Simulation summary

| Crystal | Space group | System | Theory | Remark | Result |
|---|---|---|---|---|---|
| BeMnO2 | I-42d | on the lattice of BeMgO2 | PBEsol | - | bulk modulus 201 GPa |
| orthorhombic SnH3BrClF | Pnma | - | TASK | doubtful | electron effective mass 3.97 m_e |
| monoclinic CoPt4Ni3Si4 | Pm | +1.5% (001) biaxial strain | r2SCAN | - | lattice constant a 5.970 Å; lattice constant b 3.732 Å; lattice constant c 6.921 Å; density 12.15 g/cm³; mean distance to the nearest neighbour 2.300 Å; shortest distance from Ni to its first shell of neighbours 2.187 Å |
| tetragonal Fe4IrAl5 | P4/mmm | +1.6% (001) biaxial strain | PBEsol | - | magnetic moment 0.26 μB/atom |